La(SO4)Cl (P2_1/c) | r2SCAN | isochoric specific heat at 298 K 0.458 J/(g K)